Simulation summary

With DFT-LDA, we obtain for orthorhombic Ti3Co5Al4 in Pmm2, orthorhombic a total magnetic moment per atom of 0.0 μB/atom.

Calculations on tetragonal MnAgTl2Te4 in I-42m, tetragonal with r2SCAN meta-GGA yield a total magnetic moment per atom of 0.5 μB/atom.

Calculations on LaMn3O4 in Pm-3n with HSE06 hybrid DFT yield a total magnetic moment per atom of 1.8 μB/atom.

Calculations on CrPt in Pmma with MS2 yield a total magnetic moment per atom of 0.0 μB/atom.

With DFT (PBEsol), we obtain for CuAgBiF8 in Cm (-2.25% uniaxial strain along [100]) a total magnetic moment per atom of 0.1 μB/atom.

Calculations on β-chromic phosphate in Cmcm, orthorhombic (spins alternating (110) planes) with WC yield a total magnetic moment per atom of 0.0 μB/atom.

Calculations on tetragonal MnRu2In3 in P4/mmm, tetragonal (on the lattice of MnCo2In3) with r2SCAN meta-GGA yield a total magnetic moment per atom of 0.6 μB/atom.

Calculations on Fe5Pt3 in I-4m2 (at 6 GPa) with MS1 yield a total magnetic moment per atom of 1.9 μB/atom.

With r2SCAN meta-GGA, we obtain for rhombohedral K4CuP2 in R-3m, rhombohedral a total magnetic moment per atom of 0.1 μB/atom.

Calculations on tetragonal TiNb2Mn3 in P4/mmm, tetragonal with MS1 yield a total magnetic moment per atom of 0.0 μB/atom.

With OFR2, we obtain for rhombohedral Co3Ni in R-3m, rhombohedral (+3% biaxial strain in the (0001) plane) a total magnetic moment per atom of 1.4 μB/atom.

Calculations on trigonal VW3S3Se5 in P3m1, trigonal with HSE06+D3(BJ) yield a total magnetic moment per atom of 0.1 μB/atom.

Calculations on murdochite-type Mg6MnO8 (-1% uniaxial strain along [001]) with BEEF-vdW yield a total magnetic moment per atom of 0.2 μB/atom.

Calculations on Co3Cu in P-6m2 (+1.6% biaxial strain in the (0001) plane, other dimensions held) with rSCAN yield a total magnetic moment per atom of 1.3 μB/atom.

Calculations on orthorhombic Fe2CoNiGe8 in Immm, orthorhombic (-1.6% biaxial strain in the (010) plane) with HSE12s yield a total magnetic moment per atom of 0.2 μB/atom.

With r²SCAN+rVV10, we obtain for cubic MnZn12 in Im-3, cubic a total magnetic moment per atom of 0.3 μB/atom.